Computed values

CdBe4S3Se2 in R3m, (11-20) surface, 3.6 Å film by r2SCAN+D4 → IP 6.61 eV
bismuth(III) oxybromide, isolated sheet by DFT-PBEsol → IP 7.19 eV
Al₄InSb₅(100) surface in Imm2, 8.9 Å film by DFT-HSE06 → IP 5.25 eV
monoclinic caustic soda(010) surface, 6.7 Å film by HSE06@PBE → IP 5.57 eV
PbSnO2 in P21/m, sheet, 2 layers by rev-vdW-DF2 → IP 4.50 eV
As₃GaIn₂(100) surface in I-4m2, 4.2 Å film by PBEsol+D3 → IP 5.03 eV
GeO₄Sn(010) surface in Cmmm, 9.8 Å film by DFT-PBE → IP 7.35 eV
boron nitride in P-6m2, isolated sheet, 2 layers by optB86b-vdW (remark: doubtful) → IP 6.01 eV
YAlO3, (11-20) film, about 8 Å thick (on the ordered crystal's own axes), with S for the outermost O by DFT-PBE → IP 7.40 eV
diindium trioxide(100) surface in C2/m, 5.8 Å film by HSE06@PBE → IP 7.40 eV; vs experiment: In2O3 (Ia-3): ionisation energy = 8.15 eV
alpha-hafnium chloronitride, isolated sheet, 2 layers by DFT-PBE → IP 6.16 eV
AsBr₃I₃Sb, isolated sheet by MS2 (remark: doubtful) → IP 6.85 eV
rock-salt CaTe in Fm-3m, (110) surface, 4.5 Å film by DFT-HSE06 → IP 5.24 eV
CuI in P3m1, sheet, 4 layers by DFT (LDA) (remark: doubtful) → IP 4.99 eV; vs experiment: CuI (F-43m): ionisation energy = 6 eV (photoemission threshold)
HfZrS4 in P2/m, sheet, 2 layers by r2SCAN+rVV10 → IP 6.68 eV
Li4SSe in R-3m, (11-20) surface, 8.3 Å film by DFT-PBE → IP 5.25 eV
hexagonal lanthanum sesquioxide(0001) surface, 18.5 Å film by PBE+D4 → IP 5.54 eV
BeGeAs2 in R3m, (11-20) surface, 9.7 Å film by DFT-PBE → IP 5.03 eV
SSeZn₂(11-20) surface in P3m1, 9.7 Å film by DFT-r2SCAN → IP 6.12 eV
low cristobalite (silicon(IV) oxide), (001) surface, 5.3 Å film by DFT-PBEsol → IP 7.73 eV; vs experiment: SiO2 (amorphous): ionisation energy = 9.4 eV
aluminium nitride(001) surface in Fm-3m, 6.1 Å film by DFT-PBEsol → IP 4.94 eV; vs experiment: AlN (P63mc): ionisation energy = 9.5 eV (air-exposed epitaxial film, unchanged after sputter and anneal, synchrotron ARUPS)
orthorhombic zinc monoarsenide(001) surface, 3.8 Å film by DFT-r2SCAN → IP 4.88 eV
BiSSbTe₂ in R3m, isolated sheet, 1 layer by LDA+SOC (remark: doubtful) → IP 5.21 eV
ClCsITl(110) surface in P4mm, 17.1 Å film by DFT (LDA) → IP 5.10 eV
Sb2Te3 in Pnma, sheet, 1 layer by PBEsol+D3 → IP 4.70 eV
CuPt-ordered AsIn₂Sb(11-20) surface in R3m, 4.5 Å film by PBE+D3(BJ) → IP 4.78 eV
TiPI in P3m1, sheet, 1 layer by DFT (LDA) (remark: doubtful) → IP 4.70 eV
Bi₂OS₂ in P4/nmm, isolated sheet, 2 layers by PBE+D3 → IP 5.19 eV
zinc-blende boron monophosphide(110) surface in F-43m, 11.3 Å film by DFT-PBE → IP 5.56 eV
B4N2PAs in P3m1, (11-20) surface, 7.4 Å film by DFT-r2SCAN (remark: doubtful: the cells may differ in a second way, such as a distortion that only some of them made, so their differences needn't come from the stated change) → IP 4.62 eV
BiSbSeTe₂, neutral tellurium vacancy (V_Te) (next to 2 Bi and 1 Sb) in a sheet, 20-atom cell by DFT-HSE06 (remark: doubtful) → IP 4.95 eV
Ge₂STe(010) surface in Cm, 6.0 Å film by DFT-PBEsol → IP 4.81 eV